DFT results

VUO5 (#57) was studied in r²SCAN+U shifted to the HSE06 gap, where its long-wavelength refractive index equals 2.31, its clamped-ion dielectric permittivity ε(∞) equals 5.35, its optical constant n at 589 nm equals 2.44, its zero-frequency electronic birefringence Δn(0) equals 0.077, its optical birefringence at 589 nm equals 0.076 and its direct absorption onset at α = 1 μm⁻¹ equals 2.97 eV. Within r2SCAN, AgRbTe (#194) is found to have a r²SCAN bandgap excluding SOC of 0.97 eV. NaRbSe3 (#36) was studied in r²SCAN+rVV10, where its modulus of the sodium nuclear quadrupole coupling e²Qq/h equals 0.682 MHz and its maximum sodium nuclear quadrupole resonance (NQR) frequency equals 0.353 MHz. Al3Ga2Mg3 (#194) was studied in r2SCAN, where its intraband plasma frequency equals 4.59 eV, its √⟨v_F²⟩ equals 8.11 ×10⁵ m/s, its ρ·λ equals 19.9 ×10⁻¹⁶ Ω m², its ωp,min equals 4.10 eV, its maximum Drude plasma frequency equals 4.81 eV and its ρ × λ (best axis) equals 18.4 ×10⁻¹⁶ Ω m². Sr3OSe2 (#15) was studied in r²SCAN+rVV10, where its average net Bader charge per Sr atom equals 1.51 e, its average net Bader charge per O atom equals -1.50 e and its average net Bader charge per Se atom equals -1.51 e. Within r2SCAN, Ga3Au3Ca (#11) is found to have a real relative permittivity (n² − k²) at 633 nm of -16 and an ε2 at 633 nm of 17. Zr5Sn2C3 (R-3m) was studied in r2SCAN, where its reflectance at a wavelength of 450 nm equals 46 %, its reflectance at a wavelength of 550 nm equals 51 %, its reflectance at a wavelength of 633 nm equals 49 % and its reflectance at a wavelength of 650 nm equals 49 %. Tl3RuBr6 (P21/c) was studied in r²SCAN+rVV10, where its average net Bader charge per Tl atom equals 0.69 e, its average net Bader charge per Ru atom equals 0.94 e and its average net Bader charge per Br atom equals -0.50 e.